Calculated properties

According to PET-OMAD-S (machine-learned potential), ordered Zr0.75Ti0.25Se (Fdd2) has a volume per atom of 18.7 A^3/atom.
According to rigid-ion Morse (force field), Zr3TiO8 (P-43m) (-1.2% biaxial strain in the (001) plane) has a volume per atom of 10.9 A^3/atom.